Computed values

Cd2GeO6Sn in R3, #146 (biaxially strained by +1% in the (0001) plane) was studied in PBEsol, where its hole conductivity effective mass (directional harmonic mean) equals 2.161 m_0.
GeS2Se2Si in C2, #5 (+1% strain applied along the [001] axis) was studied in mBJ (remark: doubtful), where its hole conductivity effective mass (directional harmonic mean) equals 1.263 m_0.
LaYAl2O6 in I-42m was studied in PBEsol, where its hole conductivity effective mass (directional harmonic mean) equals 1.072 m_0.
Within LDA, O6Sc2SrTi in R3, #146 (remark: doubtful) is found to have a hole conductivity effective mass (directional harmonic mean) of 2.250 m_0.
matlockite-type BaClF in P4/nmm, #129 was studied in r2SCAN, where its hole conductivity effective mass (directional harmonic mean) equals 1.605 m_0.
Ag2AlGaO4 in C2/m, #12 (under 15 GPa) was studied in mBJ (remark: doubtful), where its hole conductivity effective mass (directional harmonic mean) equals 1.296 m_0.
Within rev-vdW-DF2, HfO4Ti in C2/m, #12 ((001) biaxial strain, ε∥ = +1.6%, ε⊥ = 0) (remark: doubtful) is found to have a hole conductivity effective mass (directional harmonic mean) of 2.030 m_0.
Within GLLB-SC, BeBrCl in Ima2, #46 (-1% strain applied along the [001] axis) (remark: doubtful) is found to have a hole conductivity effective mass (directional harmonic mean) of 4.133 m_0.
NbO10Ta3 in Pmm2, #25 ((001) biaxial strain, ε∥ = +1.5%, ε⊥ = 0) was studied in PBE, where its hole conductivity effective mass (directional harmonic mean) equals 1.891 m_0, its energy relative to the unstrained structure equals 6.965 meV atom⁻¹ and its mean in-plane stress (negative in compression) equals 6.147 GPa.
CdMgO4Zn2 in R3m, #160 (biaxially strained by -0.75% in the (0001) plane) was studied in PBE, where its hole conductivity effective mass (directional harmonic mean) equals 0.582 m_0, its energy relative to the unstrained structure equals 0.873 meV atom⁻¹ and its mean in-plane stress (negative in compression) equals -1.474 GPa.
Nb2O12Si3Zr in P1, #1 was studied in PBEsol, where its hole conductivity effective mass (directional harmonic mean) equals 2.911 m_0.
Within GFN1-xTB (tight binding), 15R-CSi in R3m, #160 is found to have a hole conductivity effective mass (directional harmonic mean) of 1.012 m_0. As measured, CSi (alpha, wurtzite, P63mc) has a hole mass of 1 m_e (300 K).